Simulation summary

compound; measured; functional; calculated E_gap [eV]
scheelite-type barium molybdate; optical gap = 4.5 eV (scheelite, powder, ball-milled 5 h at 500 rpm, crystallite size 24 nm, UV-Vis absorption); r2SCAN meta-GGA; 4.5